Calculated properties

HSE06@PBE gives a two-dimensional crystal of Bi2Te2S a calculated Eg^dir of 1.867 eV.
DFT-HSE06 predicts that ZrSi5Ge6 [P3m1] has a calculated Eg^dir of 1.101 eV.
DFT-PBE predicts that cubic barium titanium oxide (ε_biax = +2.4% in the (001) plane, all other strains zero) has a calculated Eg^dir of 1.794 eV. In the lab, unstrained BaTiO3 (Pm-3m) shows a band gap of 3.41 eV (thermal gap from high-temperature equilibrium conductivity (above 600 C), conductivity minimum vs PO2).
PBE+D3(BJ) predicts that Zn2PI [P3m1] has a calculated Eg^dir of 0.813 eV.
DFT-HSE06 gives MoSeTe [P-6m2] a calculated Eg^dir of 1.531 eV.
PBE0 predicts that Cd5S3Se2 [R3m] (+2% biaxial strain in the (0001) plane, other dimensions held) has a calculated Eg^dir of 2.231 eV.
B3LYP predicts that rutile titania [P42/mnm] (under +2.25% shear between [100] and [001]) has a calculated Eg^dir of 3.651 eV. Experimentally, unstrained TiO2 (rutile, P42/mnm) has a smallest direct gap of 3.2 eV.
PW91 gives InGaCdO4 [R3m] a calculated Eg^dir of 0.761 eV.
DFT-PBEsol predicts that ordered Ga0.5Al0.5N [P3m1] (-1% (0001) biaxial strain) has a calculated Eg^dir of 2.882 eV.
HSE06@PBE gives ordered In0.25Ga0.375Al0.375N [Pm] (-3% (001) biaxial strain) a calculated Eg^dir of 2.063 eV.
PBEsol+U predicts that HfSiO4 (hafnium orthosilicate) [I41md] has a calculated Eg^dir of 3.219 eV.
DFT-HSE06 predicts that half-Heusler titanium cobalt antimonide (ε_biax = -3% in the (111) plane, all other strains zero) has a calculated Eg^dir of 2.635 eV.